a-InGaZnO4 model prepared by cooling at 3 K/ps, In atom (bonded to 6 O; 3.71 Å from the defect) at interstitial H (charge -1; as H on metal; nearest metals In at 1.9 Å, In at 2.0 Å, Ga at 2.7 Å, Ga at 2.8 Å and Zn at 3.0 Å) by r²SCAN (remark: such values missed their lab check, which had only other elements; a learned potential made the glass; usually not the lowest form at this charge) -> ¹¹⁵In NQCC (C_Q) -214 MHz, quadrupole asymmetry parameter η 0.44